DFT results

| Formula | Space group | Theory | Result |
|---|---|---|---|
| SmRh3 | P63/mmc | r²SCAN | nearest neighbours (Rh–Rh) 2.62 Å; nearest neighbours (Sm–Rh) 3.02 Å |
| Li2CdSiO4 | Pnma | r²SCAN | mean Bader charge (Li) 0.90 e; mean Bader charge (Cd) 1.28 e; mean Bader charge (Si) 3.30 e; mean Bader charge (O) -1.59 e |
| Sr6RhPt | P-31c | r²SCAN | resistivity times mean free path along worst axis 48.1 ×10⁻¹⁶ Ω m² |
| NiMn2Fe3(PO4)6 | P1 | r²SCAN+U shifted to the HSE06 gap | refractive index at 589 nm (at 17° from c) 1.67; refractive index at 589 nm (at 20° from a) 2.07; refractive index at 589 nm (at 24° from b) 2.53 |